compound, system, method, remark, result
vitreous Hf2Si2O5N2, "reaction Hf-N + NH3 → Hf-NH2 + H-N of one molecule with one Hf-N bond, at a typical bond of length 2 Å, where the Hf under attack has 5 O and 1 N neighbors and the departing N has 2 Si and 1 Hf, at 100° and 139° to the bond", r2SCAN+rVV10, this method missed its lab check on reaction energies; a learned potential made the glass; other bonds change too; the search is unsure in glasses with a metal; the attacked bond doesn't fully break, "Gibbs energy of reaction ΔrG (25 °C, all partial pressures 1 bar) 0.88 eV; Gibbs energy of reaction ΔrG (400 °C, all partial pressures 1 bar) 1.57 eV; Gibbs energy of reaction ΔrG (900 °C, all partial pressures 1 bar) 2.44 eV"
organosilicate glass (SiCOH) with two methyl groups to three Si (modelled as Si27C18O45H54), "reaction Si-O + NH3 → Si-NH2 + H-O of one molecule with one Si-O bond, at one 1.64 Å bond picked for a low transition state, with the attacked Si bonded to 3 O and 1 C, and the leaving O to 2 Si at an angle of 130° to the bond", r2SCAN+rVV10, this method missed its lab check on reaction energies; the glass is a bond-switching model, "Gibbs energy of reaction ΔrG (25 °C, all partial pressures 1 bar) 0.69 eV; Gibbs energy of reaction ΔrG (400 °C, all partial pressures 1 bar) 1.29 eV; Gibbs energy of reaction ΔrG (900 °C, all partial pressures 1 bar) 2.04 eV"
vitreous Y2Si2O7, "reaction Si-O + H2O → Si-OH + H-O of one molecule with one Si-O bond, at one 1.7 Å bond selected for low product energy, attacked Si coordinated by 4 O, leaving O by 2 Si and 1 Y, its other bonds at 128° and 139° to the breaking bond", r2SCAN+rVV10, this method missed its lab check on reaction energies; a learned potential made the glass; other bonds change too; the search is unsure in glasses with a metal, "Gibbs energy of reaction ΔrG (25 °C, all partial pressures 1 bar) -0.49 eV; Gibbs energy of reaction ΔrG (400 °C, all partial pressures 1 bar) 0.18 eV; Gibbs energy of reaction ΔrG (900 °C, all partial pressures 1 bar) 1.04 eV"
vitreous GeS2, "reaction Ge-S + HF → Ge-F + H-S of one molecule with one Ge-S bond, scissile bond of 2.14 Å chosen to give a low-energy product, attacked Ge center 3-fold coordinated by S, departing S 2-fold by Ge with a bond angle of 100°", r2SCAN+rVV10, this method missed its lab check on reaction energies; a learned potential made the glass; the molecule splits at another bond first; the attacked bond doesn't fully break, "Gibbs energy of reaction ΔrG (25 °C, all partial pressures 1 bar) -0.42 eV; Gibbs energy of reaction ΔrG (400 °C, all partial pressures 1 bar) 0.12 eV; Gibbs energy of reaction ΔrG (900 °C, all partial pressures 1 bar) 0.80 eV"
vitreous Al2O3, "reaction Al-O + HBr → Al-Br + H-O of one molecule with one Al-O bond, local geometry of one bond selected for a low transition state: length 1.77 Å, Al–O–Al angles involving it 91° and 138°, 4 O nearest neighbours at the attacked Al, 3 Al at the leaving O", r2SCAN+rVV10, this method missed its lab check on reaction energies; a learned potential made the glass; other bonds change too; the search is unsure in glasses with a metal; the molecule falls apart with no barrier; the attacked bond doesn't fully break, "Gibbs energy of reaction ΔrG (25 °C, all partial pressures 1 bar) 0.80 eV; Gibbs energy of reaction ΔrG (400 °C, all partial pressures 1 bar) 1.41 eV; Gibbs energy of reaction ΔrG (900 °C, all partial pressures 1 bar) 2.19 eV"
amorphous sp²-bonded BN, "reaction B-N + HF → B-F + H-N of one molecule with one B-N bond, at one 1.51 Å bond picked for a low product, with the attacked B bonded to 3 N, and the leaving N to 3 B at angles of 105° and 135° to the bond", r2SCAN+rVV10, this method missed its lab check on reaction energies; the glass is a bond-switching model; the molecule splits at another bond first, "Gibbs energy of reaction ΔrG (25 °C, all partial pressures 1 bar) -3.23 eV; Gibbs energy of reaction ΔrG (400 °C, all partial pressures 1 bar) -2.66 eV; Gibbs energy of reaction ΔrG (900 °C, all partial pressures 1 bar) -1.90 eV"
Si40C44H60 model of a-SiC:H at 42 at% H, "reaction Si-H + HCl → Si-Cl + H2 of one molecule with one Si-H bond, for one reaction site picked to give a low-energy transition state, where H bonded to 1 Si is displaced from Si bonded to 1 H and 3 C, breaking a 1.49 Å bond", r2SCAN+rVV10, this method missed its lab check on reaction energies; the glass is a bond-switching model, "reaction free energy (25 °C, 1 bar of each gas, by-product in the gas phase) -0.83 eV; reaction free energy (400 °C, 1 bar of each gas, by-product in the gas phase) -0.75 eV; reaction free energy (900 °C, 1 bar of each gas, by-product in the gas phase) -0.67 eV"
amorphous phosphosilicate with a 1:8 phosphorus-to-silicon atom ratio (represented by Si32P4O74), "reaction P-O + H2O → P-OH + H-O of one molecule with one P-O bond, attack on P bonded to 4 O, cleaving one typical 1.59 Å bond to O that bridges 2 P at 133°", r2SCAN+rVV10, this method missed its lab check on reaction energies; the glass is a bond-switching model, "Gibbs energy of reaction ΔrG (25 °C, all partial pressures 1 bar) 0.36 eV; Gibbs energy of reaction ΔrG (400 °C, all partial pressures 1 bar) 0.98 eV; Gibbs energy of reaction ΔrG (900 °C, all partial pressures 1 bar) 1.77 eV"